Simulation summary

surface reaction CH3CNH_ads → CH2CNH_ads + H_ads on single-crystal Rh(111) / harmonic transition-state theory on rev-vdW-DF2 (remark: this method missed its lab check on barriers) / log10 of the forward rate constant in s⁻¹ at 200 °C: 5.3 / log10 of the forward rate constant in s⁻¹ at 300 °C: 6.6 / log10 of the forward rate constant in s⁻¹ at 400 °C: 7.5 / log₁₀(k_−1/s⁻¹), reverse step, per site with θ = 1 for each reacting adsorbate, T = 300 °C: 7.3
o-ZrO2:Ge (Pca2₁, 6.25% of cations) with the dopants filling successive neighbouring cation planes stacked along [010], zero stress, Zr30Ge2O64 supercell, single domain, axis 1 ∥ long axis, axis 3 ∥ P (fluorite reference) / r2SCAN+rVV10 / clamped-ion piezoelectric constant e33: 0.61 C m⁻² / relaxed-ion minus clamped-ion piezoelectric constant e33: -2.87 C m⁻² / unrelaxed-ion elastic constant C33: 439 GPa